## (001)-oriented polar orthorhombic Hf0.5Zr0.5O2 (space group Pca2_1) between short-circuited (110)-oriented molybdenum electrodes, 8 cation planes thick, ordered alloy, at -1% biaxial strain, bcc Mo strained to fit the film, abrupt single-domain model, polarization counted from cubic fluorite, at the interface that the polarization points away from
r2SCAN+rVV10 results
remark: not checked against measurements
areal density of contacts from the film's Zr to the electrode's Mo: 12.9 per nm²
shortest length of contacts from the film's Zr to the electrode's Mo: 3.08 Å
mean length of contacts from the film's Zr to the electrode's Mo: 3.36 Å